Calculated properties

BaRaCaSeO6 in F-43m
functional: DFT (PBEsol)
bulk modulus K: 120 GPa

orthorhombic strontium palladium hydride (SrPdH4) in Immm, orthorhombic
functional: vdW-DF2
bulk modulus K: 36 GPa

hexagonal sodium silver gold selenide (Na2AgAuSe2) in P-6m2, hexagonal
functional: MACE-MPA-0 (machine-learned potential)
bulk modulus K: 33 GPa

KLi4NBr2 in R-3m
functional: DFT (PBEsol)
bulk modulus K: 31 GPa